First-principles data

## PdAu₂In₂ (P3̄m1)
r2SCAN results
crystallographic density D_x: 11.83 g/cm^3
⟨d_NN⟩: 2.755 Å
unit-cell parameter a: 4.565 Å
c lattice constant: 5.679 Å
average distance from the Pd site to its 6 nearest neighbors: 2.849 Å

## Nb3Ru (Pm-3n)
r2SCAN results
crystallographic density D_x: 9.291 g/cm^3
⟨d_NN⟩: 2.646 Å
unit-cell parameter a: 5.139 Å
mean Ru–neighbor distance (12 nearest neighbors): 2.873 Å

## TiSrP₂O₈ (P3̄)
PBEsol results
crystallographic density D_x: 3.570 g/cm^3
⟨d_NN⟩: 1.672 Å
unit-cell parameter a: 4.992 Å
c lattice constant: 7.014 Å
average distance from the Ti site to its 6 nearest neighbors: 1.929 Å
experiment: TiSrP2O8 (C2/c): density = 3.492 g/cm³ (single crystal, 298 K, X-ray density, single-crystal X-ray diffraction)

## AuNaCs₂O (P4/mmm)
HSE06 results
crystallographic density D_x: 5.056 g/cm^3
⟨d_NN⟩: 2.861 Å
unit-cell parameter a: 6.084 Å
c lattice constant: 4.452 Å
average distance from the Cs site to its 2 nearest neighbors: 3.042 Å

## Sc₄CSeS₂ (P2/m)
r2SCAN results
crystallographic density D_x: 4.042 g/cm^3
⟨d_NN⟩: 2.462 Å
unit-cell parameter a: 6.297 Å
unit-cell parameter b: 3.597 Å
c lattice constant: 6.428 Å
conventional unit cell angle β: 109.1 deg

## Cu₂NiCa (R3m)
r2SCAN results
crystallographic density D_x: 5.382 g/cm^3
⟨d_NN⟩: 2.467 Å
unit-cell parameter a: 4.093 Å
c lattice constant: 14.41 Å
average distance from the Ca site to its 2 nearest neighbors: 2.732 Å

## In₂S₂BrI (Cm)
HSE06+D3 results
crystallographic density D_x: 4.381 g/cm^3
⟨d_NN⟩: 2.529 Å
unit-cell parameter a: 14.69 Å
unit-cell parameter b: 4.069 Å
c lattice constant: 7.448 Å
conventional unit cell angle β: 121.5 deg

## YGdO₂F₂ (C2/m)
PBEsol results
crystallographic density D_x: 6.612 g/cm^3
⟨d_NN⟩: 2.309 Å
unit-cell parameter a: 12.86 Å
unit-cell parameter b: 3.805 Å
c lattice constant: 6.590 Å
conventional unit cell angle β: 99.82 deg